{"formula": "reaction Ru(C6H6)(tmm)* + O* → Ru(tmm)* + cyclo[CH(O)CHCHCHCHCH]* on Ru(0001)", "case": "tmm: trimethylenemethane", "xc": "harmonic transition-state theory on r2SCAN+rVV10//rev-vdW-DF2", "remark": "the same calculation in rev-vdW-DF2 missed its lab check on barriers; only an estimate, as no saddle converged", "log10 of the forward rate coefficient in s⁻¹ per surface site at 200 °C, for unit coverages of the reactants": -3.2, "log10 of the forward rate coefficient in s⁻¹ per surface site at 300 °C, for unit coverages of the reactants": -0.5, "log10 of the forward rate coefficient in s⁻¹ per surface site at 400 °C, for unit coverages of the reactants": 1.3, "lg(k_rev/s⁻¹) at 300 °C, site-normalised, unit coverages": -14.3}
{"formula": "intermetallic Zr4Al3", "sg": "P6/mmm, no. 191", "case": "aluminum self-interstitial", "xc": "LAK + defect scattering theory", "remark": "not checked against measurements; a host atom left its site as it relaxed", "Tr(Δρ0)/(3c) (c → 0) [μΩ cm per at.%]": 53.1}
{"formula": "cobalt disilicide (CoSi2)", "sg": "Fm-3m, no. 225", "case": "Ge randomly substituted for Si, 5.8 per 100 lattice sites, or 9% of the Si sites", "xc": "DFT (PBEsol)", "Fermi-level DOS per atom [states/(eV atom)]": 0.33}
{"formula": "gaseous TiCl2I", "case": "name: dichloroiodotitanium", "xc": "r2SCAN-D4//ωB97X-D3(BJ)", "remark": "not checked against measurements; probably a little low, as the bonds to iodine come out too short", "electron affinity (vertical) [eV]": 1.69, "E(neutral) − E(anion) at the anion's equilibrium geometry [eV]": 2.38}
{"formula": "atomic N adsorbed on α-cristobalite SiO2(101) with 4.9 F per nm²", "case": "coverage 0.61 per nm²", "xc": "r2SCAN+rVV10", "remark": "at best metastable, as a reacted form is lower in r2SCAN+rVV10; a bond of the surface opens", "adsorbate charge state from Bader charge analysis (net charge, electron gain negative) [e]": -0.69, "vacuum energy level shift on adsorption [eV]": 0.01, "adsorbate magnetic moment, Hirshfeld spin analysis, magnitude [Bohr magnetons]": 0.67}
{"formula": "isolated system of one neutral cobalt atom and one neutral krypton atom", "case": "lowest electronic state found, relative to the separate atoms", "xc": "scalar-relativistic CCSD(T)", "remark": "not checked against measurements", "pair interaction energy at an interatomic distance of 0.8 Å [eV]": 300.1, "pair interaction energy at an interatomic distance of 0.9 Å [eV]": 176.6, "pair interaction energy at an interatomic distance of 1 Å [eV]": 108.5, "pair interaction energy at an interatomic distance of 1.1 Å [eV]": 68.78, "pair interaction energy at an interatomic distance of 1.2 Å [eV]": 44.41, "pair interaction energy at an interatomic distance of 1.3 Å [eV]": 29.00}
{"formula": "polar orthorhombic (Pca21) Hf0.25Zr0.75O2 with Ce on 3.12% of the cation sites", "case": "stress-free, one quasi-random Zr24Hf7CeO64 cell", "xc": "DFT (PBEsol)", "remark": "not checked against measurements", "mean high-frequency relative permittivity": 5.52}
{"formula": "appearance of I⁺ from gas-phase ICl under electron impact (co-products: Cl + 2 e⁻)", "xc": "PBE0-D3(BJ)//ωB97X-D3(BJ)", "remark": "not checked against measurements", "thermochemical reaction threshold ΔE(0 K) [eV]": 12.49}
{"formula": "single Ir adatom on a (1×1) Ru bilayer on Ir(111)", "xc": "transition-state theory on RPBE with r2SCAN+rVV10's prefactor", "remark": "not checked against measurements; the added element's arrangement is assumed", "rate constant k_hop(25 °C) per path, easiest direction [s⁻¹]": 470, "rate constant k_hop(100 °C) per path, easiest direction [s⁻¹]": 43000, "rate constant k_hop(250 °C) per path, easiest direction [s⁻¹]": 7.3e+06, "rate constant k_hop(400 °C) per path, easiest direction [s⁻¹]": 1.3e+08}
{"formula": "free-standing (101) slab of polar orthorhombic (Pca21) HfO2 with 8 cation layers", "case": "polar axis c, with 4 H2O taken up on each face per 36 Å² cell", "xc": "r2SCAN+rVV10", "remark": "not checked against measurements; it may have no barrier to the lower form; only metastable", "average bond length d_avg in cation layer 1 counted from the face on the positive side of the polarization [Å]": 2.112, "average bond length d_avg in cation layer 2 counted from the face on the positive side of the polarization [Å]": 2.115, "average bond length d_avg in cation layer 3 counted from the face on the positive side of the polarization [Å]": 2.124, "average bond length d_avg in cation layer 4 counted from the face on the positive side of the polarization [Å]": 2.116, "average bond length d_avg in cation layer 5 counted from the face on the positive side of the polarization [Å]": 2.121, "average bond length d_avg in cation layer 6 counted from the face on the positive side of the polarization [Å]": 2.117}
{"formula": "hydroxylated monoclinic ZrO2(-111) facet bearing 4.5 bridging OH groups per square nanometer", "case": "reaction C2H3O2* + H2 → AcOH + H* at a full inhibitor layer of acetic acid (bound by AcOH + OH* → C2H3O2* + H2O; 4.5 per nm²), 1.33 nm² cell, gas at 10 Pa", "xc": "transition-state theory on r2SCAN+rVV10", "remark": "this method missed its lab check on layers' densities and losses; an unconfirmed saddle; with estimated vibrations", "Arrhenius activation energy of the reaction from the adsorbed state at 250 °C [eV]": 1.12, "log₁₀ of the Arrhenius prefactor for the surface reaction starting from the adsorbed state, in s⁻¹, at 250 °C": 12.9, "decadic logarithm of the rate coefficient in s⁻¹ for reaction out of the adsorbed state at 250 °C": 2.1, "lg of the reactive collision probability at the surface at 250 °C": -20.2}
{"formula": "aqueous one-electron redox couple [VOF2(H2O)3]⁺, H⁺/[VF2(OH)(H2O)3]⁺", "xc": "ωB97M-V/SMD//B3LYP-D4 with no outer waters", "remark": "this method missed its lab check; the method's mean absolute error on like measurements is 0.49 V", "E°_red (vs. SHE) [V]": 1.17}